formula & space group & case & functional & remark & result \\
\hline
ZrSiO$_4$ in the amorphous state & - & reaction Zr-O + H2O → Zr-OH + H-O of one molecule with one Zr-O bond, for a representative 1.99 Å bond between the Zr under attack (bound to 8 O) and the leaving-group O (bound to 1 Si and 1 Zr, bond angle 160°) & r2SCAN on r2SCAN+rVV10 geometries & barely checked against measurements; a learned potential made the glass; other bonds change too; probably about 0.2 eV too low, to judge by coupled cluster on molecules; the search is unsure in glasses with a metal; the attacked bond doesn't fully break; a higher saddle may lie on the way & E(TS) − E(free molecule) − E(empty glass) 1.77 eV \\
aqueous species Ca(H$_2$PO$_4$)(H$_2$O)$_7$⁺ & - & dodecahedral, singlet, ligand bound by 1 phosphoryl O, protonated at phosphoryl O ×2; ligand, in any protonation state: phosphate & ωB97M-V/SMD//B3LYP-D4 with 12 explicit outer waters & - & combined IAO charge of all outer-sphere H2O molecules 0.32 e \\
TeF$_3$⁻ formation by electron attachment to gas-phase TeF$_4$ with loss of a neutral fluorine atom & - & - & CCSD(T)//ωB97X-D3(BJ) & not checked against measurements & 0 K thermochemical threshold energy 1.51 eV \\
gaseous WCl5(OH2) & - & name: aquapentachlorotungsten & ωB97M-V//ωB97X-D3(BJ) & - & negative-ion energy change on relaxing from the neutral's geometry -0.33 eV \\
AsGeSe & Pnna, #52 & N$_{i}$ & DD-RSH-CAM & - & nearest-neighbor N-As distance (charge state +1) 1.85 Å; nearest-neighbor N-As distance (charge state 0) 1.83 Å; nearest-neighbor N-Ge distance (charge state -1) 1.85 Å \\
N on O's site in amorphous In-Ga-Zn oxide (In:Ga:Zn = 2:1:3) & - & at an O site originally bonded to Ga at 1.87 Å, Zn at 1.97 Å, Zn at 2.02 Å, Zn at 2.20 Å & r2SCAN meta-GGA & a learned potential made the glass; not checked against measurements, and a related check on crystals missed; a single hole may be bound too weakly; one site in one model & (+/0) defect level below the bottom of the conduction band 0.78 eV; (0/-) defect level below the bottom of the conduction band 0.36 eV; (+/0) defect level above the top of the valence band 0.35 eV; (0/-) defect level above the top of the valence band 0.78 eV \\
Si$_2$N$_2$O in the amorphous state & - & one Kr atom, most stable location in one simulation box, center-to-nearest-atom distance in undisturbed glass: 3.21 Å, shortest contact: Kr···O 3.26 Å & rev-vdW-DF2 on r2SCAN+rVV10 geometries & not checked against measurements; a learned potential made the glass & E$_{sol}$ (vs. free gas, < 0 if bound) -0.27 eV \\
amorphous Ga-Zn oxide (Ga:Zn = 1:2) & - & Ga atom (bonded to 4 O; 3.08 Å from the defect) at interstitial H (charge -1; as H on metal; nearest metals Zn at 1.6 Å, Zn at 1.8 Å, Ga at 2.8 Å, Ga at 2.9 Å and Ga at 3.1 Å) & r2SCAN meta-GGA & such values missed their lab check; a learned potential made the glass; usually not the lowest form at this charge & ⁷¹Ga quadrupolar coupling constant C_Q -13.9 MHz; quadrupolar asymmetry 0.56 \\
the gas-phase ion-pair formation e⁻ + InCl3(NHMe2) → InCl3⁻ + HNMe2⁺ + e⁻ & - & - & r2SCAN-D4//ωB97X-D3(BJ) & not checked against measurements & 0 K thermochemical threshold energy 6.91 eV \\
hydroxylated α-Al$_2$O$_3$(0001) slab carrying 15.3 bridging OH groups per square nanometer of surface & - & C atom (in a molecule with no bond to the surface; bonded to 3 H and C; one of 2 alike) of intact adsorbed acetylacetone (enol), adsorbed at an areal density of 0.73/nm² & r2SCAN ΔSCF on r2SCAN+rVV10 geometries & not checked against measurements & C 1s core-level shift (CLS) referenced to the C atom bonded to 3 H and one C, 1.50 Å from the adjacent heavy atom, in an isolated acetylacetone molecule -1.08 eV; initial-state part of the C 1s shift (relative to C bonded to 3 H and C in gaseous Hacac, 1.50 Å from its heavy neighbour) -0.20 eV; final-state (screening) part of the C 1s shift (relative to C bonded to 3 H and C in gaseous Hacac, 1.50 Å from its heavy neighbour) -0.88 eV \\
reaction Ti(NH3)Cp2* → Ti(NH3)(Cp)* + (Cp)* on N/Ti-terminated TiN(100) & - & - & harmonic transition-state theory on RPBE//rev-vdW-DF2 & DFT didn't follow the whole path & log10 of the forward rate constant in s⁻¹ at 200 °C 10.7; log10 of the forward rate constant in s⁻¹ at 300 °C 11.2; log10 of the forward rate constant in s⁻¹ at 400 °C 11.5; log₁₀(k_−1/s⁻¹), reverse step, per site with θ = 1 for each reacting adsorbate, T = 300 °C 8.7 \\
TiSi$_2$ (titanium disilicide) & Fddd, #70 & Ni$_{Ti}$, a < b < c & RPBE & not checked against measurements & ΔE$_f$ relative to the most stable Ni site (Ti-rich limit set by E$_f$ = 0 for a native defect) 1.72 eV; ΔE$_f$ relative to the most stable Ni site (Si-rich limit set by E$_f$ = 0 for a native defect) 0.00 eV; relative formation energy of Ni (most stable site = 0) at chemical potentials midway between the two limits 0.00 eV \\
the gas-phase reaction AlH2Me → AlHMe + H & - & - & a collision-limit estimate on CCSD(T)//PBE0-D3(BJ) & not checked against measurements & log10 of an upper bound on the high-pressure rate constant in s⁻¹ at 200 °C -22.2; log10 of an upper bound on the high-pressure rate constant in s⁻¹ at 300 °C -15.3; log10 of an upper bound on the high-pressure rate constant in s⁻¹ at 400 °C -10.5 \\
gaseous ReOBr & - & name: bromooxorhenium & ωB97X-D3(BJ) & - & harmonic frequency 1 of 3 (lowest to highest) 139 1/cm; harmonic frequency 2 of 3 (lowest to highest) 290 1/cm; harmonic frequency 3 of 3 (lowest to highest) 1094 1/cm \\
third transition state in the aqueous cleavage of the Si-N bond of SiH2(NH2)-NHSiH3 (a cluster model of hydrogen-rich nitride or polysilazane) by HF2⁻ & - & 3 further explicit waters, etchant at 1 mol/L, associative path; at this point: H transfer & B3LYP-D4/C-PCM & - & Si–N_LG distance (LG: leaving group) 1.934 Å; magnitude of the imaginary frequency ν‡ 1057 1/cm \\
SiC (carborundum) & F$\bar{4}$3m, #216 & knocked-on carbon atom, PKA coordinated by 4 Si, 184-atom supercell, 0 K, recoil about 3° off [100] and 52° from the direction to a bonded neighbor, impact parameter 0.2 Å with the C atom 4.3 Å ahead, single trajectory, PKA energy 18.8 eV & HSE06 on r2SCAN geometries & not checked against measurements & maximum potential energy along the trajectory relative to the perfect crystal 17.03 eV \\
gaseous Ga(GeH3)Cl2 & - & name: dichloro(germyl)gallium & ωB97X-D3(BJ) & - & Hirshfeld charge on Ga 0.41 e; Hirshfeld charge on the germyl ligand 0.03 e; net charge on each Cl atom from Hirshfeld population analysis -0.22 e \\
C$_2$H$_2$ on O/Rh(111) at an O precoverage of 11.9 atoms/nm² & - & cell cross-section 1.01 nm^2 & rev-vdW-DF2 & the layer rearranges into a higher form than its reference, and a lower one may exist & net atoms-in-molecules (AIM) charge of the adsorbate -0.08 e; adsorbate-induced work function change -0.68 eV; highest adsorbate normal-mode frequency (harmonic approximation) 3067 1/cm \\
Cu (copper) & Fm$\bar{3}$m, #225 & isotropic in-plane tensile strain, (111) orientation, out-of-plane lattice spacing optimized & DFT (PBEsol) & past the first instability in r2SCAN & mean in-plane Cauchy stress at a biaxial strain of 12% 16.5 GPa; mean in-plane Cauchy stress at a biaxial strain of 14% 16.6 GPa; mean in-plane Cauchy stress at a biaxial strain of 16% 16.4 GPa; mean in-plane Cauchy stress at a biaxial strain of 18% 15.8 GPa \\
aluminum on hafnium's site in a stack of monoclinic HfO$_2$(010) sandwiched between TiN(001) electrodes & - & interface #1, 5.7 Å from the electrode's outermost atomic layer, in the monoclinic phase of HfO$_2$, CN = 6 (O), 9.4×10¹³/cm² & r2SCAN meta-GGA & one site in one model; includes another atom's leaving its site & number of electrons transferred from the defect to the electrode (Bader) -0.52; Bader effective charge of the Al atom (negative = electrons gained) 2.58 e; d(Al–O), shortest bond of the Al atom 1.82 Å \\
NH$_2$_ad → NH_ad + H_ad on RhSi(011) (MnP-type, Si-terminated, axes b < a < c) & - & - & harmonic transition-state theory on rev-vdW-DF2 & this method missed its lab check on barriers & log10 of the forward rate constant in s⁻¹ at 200 °C -5.0; log10 of the forward rate constant in s⁻¹ at 300 °C -2.0; log10 of the forward rate constant in s⁻¹ at 400 °C 0.1; log₁₀(k_−1/s⁻¹), reverse step, per site with θ = 1 for each reacting adsorbate, T = 300 °C 9.0 \\
N dopant at the O site of amorphous In-Zn-O with cation ratio In:Zn = 1:1 & - & on a fourfold-coordinated O site with Zn (1.92, 1.96, 2.04 Å) and In (2.21 Å) neighbors in the pristine host & DD-PBE0 & a learned potential made the glass; not checked against measurements, and a related check on crystals missed; a single hole may be bound too weakly; one site in one model & (0/-) defect level below the bottom of the conduction band 0.69 eV; (0/-) defect level above the top of the valence band 1.92 eV \\
β-Si3N4 & P63/m & interstitial H next to interstitial H, in its lowest form at each charge & HSE06 hybrid DFT & the pair may not be bound; not checked against measurements & change in charged-state formation energy at E$_F$ = VBM, q = +2, hydrostatic ΔV/V = -1.5% 111 meV; change in charged-state formation energy at E$_F$ = VBM, q = +2, hydrostatic ΔV/V = +1.5% -113 meV; strain-induced shift in formation energy under -2% in-plane biaxial strain on (001), q = +2, E$_F$ = E$_{VBM}$ 303 meV; strain-induced shift in formation energy under +2% in-plane biaxial strain on (001), q = +2, E$_F$ = E$_{VBM}$ -356 meV; strain-induced shift in formation energy for the lowest-energy defect orientation, uniaxial stress along [100], -1% strain, q = +2, E$_F$ = E$_{VBM}$ 50 meV; strain-induced shift in formation energy for the lowest-energy defect orientation, uniaxial stress along [100], +1% strain, q = +2, E$_F$ = E$_{VBM}$ -47 meV \\
gas-phase formation of RuOClF$_3$ and HF from RuOF$_4$ and HCl by protonolysis & - & - & ωB97M-V//ωB97X-D3(BJ) & this method missed its lab check on transition metals' reaction enthalpies & ΔH$_{rxn}$ at 298 K -35.2 kJ mol⁻¹; molar Gibbs energy change on reaction at 100 °C and a pressure of 1 bar -38.5 kJ mol⁻¹; molar Gibbs energy change on reaction at 200 °C and a pressure of 1 bar -39.4 kJ mol⁻¹; molar Gibbs energy change on reaction at 300 °C and a pressure of 1 bar -40.3 kJ mol⁻¹; molar Gibbs energy change on reaction at 400 °C and a pressure of 1 bar -41.3 kJ mol⁻¹ \\
amorphous oxide with a metal composition of In:Ga:Zn = 4:1:1 & - & 9 non-hydroxyl O atoms (those within 4 Å of the defect) at interstitial H (charge -1; as a hydroxyl; nearest metals Zn at 2.3 Å, Ga at 2.5 Å, In at 2.5 Å, Zn at 2.7 Å and Ga at 2.8 Å) & r2SCAN meta-GGA & not checked against measurements; a learned potential made the glass; it may ionize in a larger cell; metals trap two of the electrons, and in HSE06 such forms are almost never as stable as charge +1; without the cell's charged background, about 0.2 eV higher per unit of positive charge & average initial-state O 1s BE shift vs. the same atoms in the defect-free cell -0.09 eV \\
otherwise H-terminated Si(110) & - & band of the bend of SiH bonded to three Si (2 modes per cell) at the reacting site after the step GeH4(g) → GeH3* + H* (at two bonded surface atoms (bare Si and bare Si)), supercell cross-section 1.3 nm² & r2SCAN+rVV10 & not checked against measurements; this method's intensities are noisy on Si and Ge, and weak ones by twofold or more; the product may have lower forms & IR intensity per cell with the field normal to the surface 1.1 km/mol \\
amorphous InGaZnO4 & - & H atom (neighbours Zn at 1.71 Å (which has 4 O), Ga at 1.75 Å (4 O); nearest O at 2.55 and 2.65 Å) at an O vacancy holding two H (charge 0; as two H on metals; the missing O was bonded to 2 Ga and 1 Zn; nearest metals Ga at 1.9 Å, Zn at 2.1 Å, Ga at 2.5 Å, Ga at 3.1 Å and Zn at 3.4 Å) & LAK on r2SCAN geometries & such values missed their lab check, which had only other elements; a learned potential made the glass & ²H QCC (C_Q) 0.080 MHz; quadrupolar asymmetry 0.02 \\
COH* → CO* + H* step on the Si-terminated PtSi(011) slab (axes b < a < c) & - & - & harmonic transition-state theory on optB88-vdW//rev-vdW-DF2 & the same calculation in rev-vdW-DF2 missed its lab check on barriers; the surface itself rearranges & log10 of the forward rate constant in s⁻¹ at 200 °C 8.5; log10 of the forward rate constant in s⁻¹ at 300 °C 9.2; log10 of the forward rate constant in s⁻¹ at 400 °C 9.8; log₁₀(k_−1/s⁻¹), reverse step, per site with θ = 1 for each reacting adsorbate, T = 300 °C -2.7 \\
AuPb3 & I-42m & r2SCAN structure & r2SCAN meta-GGA & - & Sharvin conductance per unit area through the (001) plane 0.438 ×10¹⁵ S/m²; Sharvin conductance per unit area through the (100) plane 0.315 ×10¹⁵ S/m²; Sharvin conductance per unit area through the (110) plane 0.312 ×10¹⁵ S/m²; Sharvin conductance per unit area through the (101) plane 0.423 ×10¹⁵ S/m²; Sharvin conductance per unit area through the (111) plane 0.409 ×10¹⁵ S/m² \\
gas-phase dissociative electron attachment e⁻ + AlCl2(dmae) → AlCl2 + dmae⁻ & - & dmae: 2-dimethylaminoethoxo & B2GP-PLYP-D3(BJ)//ωB97X-D3(BJ) & not checked against measurements & 0 K thermochemical threshold energy 4.44 eV \\
Ir(cyclo[CH2CHCHCHCHCH])(EtCp) adsorbed on Ir(111) & - & - & RPBE//rev-vdW-DF2 & the same calculation in rev-vdW-DF2 missed its lab check & formation energy referenced to solid Ir and gas-phase CH$_4$ and H$_2$ 15.27 eV \\
one Ga atom on free-standing graphene bearing a double vacancy with 4 rim substitutions alternating between N and O & - & as adsorbed, periodic sheet model with 70 atoms & r2SCAN+rVV10 & - & work function on the adatom side of the sheet 3.94 eV \\